Calculated properties

MgIr2B2 (I4/mmm) / r2SCAN meta-GGA / d_NN(B–B): 1.88 Å / shortest Ir–B distance: 2.21 Å / shortest Mg–Ir distance: 2.79 Å
Zr3Co8Zn (R3m, rhombohedral) / r2SCAN meta-GGA / Zr 4d projected DOS at the Fermi level (states/eV per Zr atom): 0.60 / Co 3d projected DOS at the Fermi level (states/eV per Co atom): 1.12 / Zn 3d projected DOS at the Fermi level (states/eV per Zn atom): 0.011